DFT results

Mo$_{2}$O$_{11}$P$_{2}$ (space group Pnma) by DFT-r2SCAN -> electron density of states mass 8.2 m_e, effective density of conduction states at 300 K 5.9e+20 per cm³, distance to the next conduction band 0.00 eV, hole mass 5.8 m_e, hole density of states mass 7.6 m_e, effective density of valence states at 300 K 5.3e+20 per cm³